Computed values

Crystal & Symmetry & System & Method & Remark & Result \\
\hline
ZrSiC2 & P63mc & on the lattice of TiSiC2 & GGA-PBE & - & theoretical band gap 0.8 eV \\
FePtPdNi & Pmmm & (001) in-plane biaxial strain of -3.6% & LDA (VWN) & - & net magnetic moment 1.1 μB per atom \\
NbCo & P-6m2 & - & GGA-PBEsol & - & net magnetic moment 0.3 μB per atom \\
MgSn5O6 & Cm & +0.8% uniaxial strain along [010] & GGA-PBE & - & theoretical smallest direct gap 1.693 eV \\
NbPtSe4 & C2/m & - & vdW-DF2 & - & density of states within about 0.2 eV of the Fermi level 0.638 states/eV per atom \\
MgScB4 & Pmmm & - & SevenNet-0 (machine-learned potential) & - & formation energy -0.5 eV per atom \\
TaNbO5 & Pmn2_1 & - & GGA-PBEsol & - & hole mass (harmonic mean over directions) 2.234 m_e \\
W3MoFe8 & P3m1 & - & EAM (force field) & - & lowest optical phonon at the zone centre (negative if imaginary) 91.06 cm⁻¹ \\
Ag5PS4I2 & Amm2 & (001) in-plane biaxial strain of +2% & r²SCAN+D3(BJ) & - & energy relative to the unstrained cell 2.733 meV/atom; mean in-plane stress, positive in tension 0.929 GPa \\
Cs2GeCl6 & Fm-3m & (001) in-plane biaxial strain of -1.5% & PET-MAD-S 1.6 (machine-learned potential) & without LO-TO splitting & highest zone-center phonon frequency 297 cm⁻¹ \\
Fe2PtPdNi8 & Pm & -3% uniaxial strain along [001] & GGA-PBE & - & net magnetic moment 0.9 μB per atom \\
LiPbAlAs2 & Pmmm & - & LDA & - & volume 24 Å³ per atom \\